First-principles data

| formula | space group | case | theory | remark | workfunction [eV] |
|---|---|---|---|---|---|
| Mg3La3Pt2Pd | P-62m, No. 189 | (10-10)-oriented surface, 6.6 Å film | HSEsol | - | 2.75 |
| Hf2Ga5 | P4/mbm, No. 127 | (100)-oriented surface, 9.3 Å film | GGA-PBEsol | - | 4.01 |
| Ti5Mo | P-1, No. 2 | (001)-oriented surface, 6.6 Å film | optPBE-vdW | - | 4.40 |
| HfNi2Si2 | I4/mmm | (100) surface, 3.7 Å film | r²SCAN | - | 4.48 |
| HfZrBi | I4mm | (110) surface, 7.9 Å film | r2SCAN+SOC | - | 3.74 |
| ZrNbW2N4 | P-6m2 | (11-20) surface, 4.4 Å film | vdW-DF-cx | - | 3.62 |
| TaMn | Pm-3m, No. 221 | (110)-oriented surface, 10.7 Å film | GGA-PBEsol | - | 4.72 |
| Pu2Pd2In | P4/mbm, No. 127 | (100)-oriented surface, 7.4 Å film | PBEsol+SOC | not the ground state | 3.16 |
| Rb2NiS2 | - | (010) thin film, about 11 Å thick (on the ordered crystal's own axes), with Te for the outermost S | SOGGA | - | 3.66 |
| Y6C2N | C2/m, No. 12 | (010)-oriented surface, 7.1 Å film | DFT-LDA | - | 2.11 |
| Hf4AuSnN2 | P-6m2, No. 187 | (11-20)-oriented surface, 4.8 Å film | r2SCAN+SOC | - | 3.58 |
| InSn2 | - | (001) thin film, about 7 Å thick, with Si for the outermost Sn | vdW-DF3-opt1 | doubtful | 4.71 |